Computed values

Q: What does PBEsol on HSE06 geometries give for a Be–Si defect pair (Be_C–Si_C) in cubic diamond (C) (charge -1, spin 1/2, about C3v symmetry, nucleus: C with 4 C at 1.53 to 1.56 Å, 3.77 Å from the atom with the most spin, mean of 3 alike)?
A: The isotropic ¹³C hyperfine coupling constant is 19.5 MHz, the axial component b of the carbon-13 hyperfine tensor (A∥ = a + 2b) is 2.87 MHz and the atomic spin population (Voronoi partitioning) is 0.027 electrons.

Task: estimate the DD-PBE0 on HSE06 geometries result for vanadium (V, which isn't a vacancy) on Si's site next to a vacancy of C in 4H-SiC [P63mc] (4H polytype, charge +2, spin 1/2, on the hexagonal site of C and the quasi-cubic site of Si, about Cs symmetry, nucleus: C with 3 Si at 1.89 to 1.90 Å and 1 V at 2.06 Å, 2.06 Å from the atom with the most spin).
Answer: isotropic ¹³C hyperfine coupling constant -20.1 MHz, axial component b of the carbon-13 hyperfine tensor (A∥ = a + 2b) 1.41 MHz and atomic spin population (Voronoi partitioning) -0.008 electrons